Within PBE+D3(BJ), ordered W<sub>0.5</sub>Mo<sub>0.5</sub>SeTe (Imm2, No. 44) (+2% uniaxial strain along [001]) is found to have a maximum first-shell bond length around tungsten of 2.733 Å and an average transverse strain of -0.346 %. Nb2WMoSe8 (Pmm2) was studied in r2SCAN+D3(BJ), where its maximum first-shell bond length around tungsten equals 2.554 Å. WMoN2 (Pmm2) (-1.5% uniaxial strain along [001]) was studied in DFT-PBE, where its maximum first-shell bond length around tungsten equals 2.199 Å and its average transverse strain equals 0.344 %. WRe (Cmmm, No. 65) (+2% biaxial strain in the (100) plane) was studied in DFT-PBEsol, where its maximum first-shell bond length around tungsten equals 2.727 Å and its perpendicular strain ε<sub>⊥</sub> along the (100) normal equals -2.251 %. Within DFT-PBE, CoWP (Pnma, No. 62) (at 12 GPa) is found to have a maximum first-shell bond length around tungsten of 3.052 Å and a ΔV/V<sub>0</sub> of -3.929 %. WMoS6 (Amm2) (+3% biaxial strain in the (001) plane) was studied in rVV10, where its maximum first-shell bond length around tungsten equals 2.432 Å and its perpendicular strain ε<sub>⊥</sub> along the (001) normal equals -6.992 %. Within DFT-PBE, ZrWGe<sub>4</sub> (P2, No. 3) (+1% biaxial strain in the (001) plane) is found to have a maximum first-shell bond length around tungsten of 2.954 Å and a perpendicular strain ε<sub>⊥</sub> along the (001) normal of -0.490 %. WReS<sub>4</sub> (P2<sub>1</sub>/m, No. 11) (at 2 GPa) was studied in r2SCAN+D3(BJ), where its maximum first-shell bond length around tungsten equals 2.750 Å and its ΔV/V<sub>0</sub> equals -3.992 %. WP2 (C2/m) (+1.2% uniaxial strain along [001]) was studied in DFT (r2SCAN), where its maximum first-shell bond length around tungsten equals 3.181 Å and its average transverse strain equals -0.336 %. Within DFT (r2SCAN), HfWO<sub>4</sub> (Cmmm, No. 65) (-1% uniaxial strain along [001]) is found to have a maximum first-shell bond length around tungsten of 2.059 Å and an average transverse strain of 0.373 %. ordered WSe<sub>0.25</sub>S<sub>1.75</sub> (Cm, No. 8) (-3.6% biaxial strain in the (100) plane) was studied in PBE+D3(BJ), where its maximum first-shell bond length around tungsten equals 2.512 Å and its perpendicular strain ε<sub>⊥</sub> along the (100) normal equals 1.281 %. Within DFT-PBE, NbVW<sub>2</sub> (P2/m, No. 10) (+2.4% uniaxial strain along [010]) is found to have a maximum first-shell bond length around tungsten of 3.197 Å and an average transverse strain of -0.830 %. W3Ni2Al4 (C222) was studied in DFT-PBEsol, where its maximum first-shell bond length around tungsten equals 3.111 Å. Within PBE+D3(BJ), WMo2S6 (Cm) (-1.5% biaxial strain in the (001) plane) is found to have a maximum first-shell bond length around tungsten of 2.393 Å and a perpendicular strain ε<sub>⊥</sub> along the (001) normal of 0.814 %. Within DFT (r2SCAN), VWC2 (Pmm2) is found to have a maximum first-shell bond length around tungsten of 2.178 Å. Within DFT-PBEsol, TiWO<sub>5</sub> (Pmn2<sub>1</sub>, No. 31) (+1% biaxial strain in the (010) plane) is found to have a maximum first-shell bond length around tungsten of 2.066 Å and a perpendicular strain ε<sub>⊥</sub> along the (010) normal of -0.556 %.